DFT results

O vacancy with extra SH, near the a-SiO$_2$/a-InGaZnO$_4$ interface, 1.3 Å deep in a-InGaZnO$_4$, measured from interface 1 | HISS (remark: one site in one model; a lower structure may be missing; the passivant doesn't stay bonded at the defect; includes a wider rearrangement of the stack; an unsure charge correction; not checked against measurements) | binding energy with respect to a gas-phase SH radical (positive when bound) for E$_F$ at the valence band edge of amorphous InGaZnO$_4$: 9.98 eV | binding energy of SH relative to the free radical (Fermi energy at the centre of the band gap of amorphous InGaZnO$_4$, positive if favourable): 3.83 eV